Computed values

At the HISS + transition-state theory with r2SCAN prefactors level, O vacancy in low-density a-InGaZnO4 (density 5.53 g/cm³) (structure 3, 168 atoms per cell) (remark: a learned potential made the glass; not checked against measurements; corrected for the glass's own relaxation) shows a log10 of the defect's diffusivity in cm²/s (at 100 °C, Fermi level at the conduction band minimum, with trapping at charge 0) of -26.0, a log10 of the defect's diffusivity in cm²/s (at 200 °C, Fermi level at the conduction band minimum, with trapping at charge 0) of -20.3, a log10 of the defect's diffusivity in cm²/s (at 300 °C, Fermi level at the conduction band minimum, with trapping at charge 0) of -16.5 and a log10 of the defect's diffusivity in cm²/s (at 400 °C, Fermi level at the conduction band minimum, with trapping at charge 0) of -13.9.